A neutral N interstitial in BaRh6Ge4 in P-6m2 (33-atom cell) was studied in rev-vdW-DF2, where its density of states within about 0.4 eV of the Fermi level equals 0.419 states/eV per atom. a Br1 Cl3 Cs2 Sn1(100) slab in #107 (film 5.5 angstroms in thickness) was studied in HSE06, where its calculated smallest direct gap equals 3.689 eV.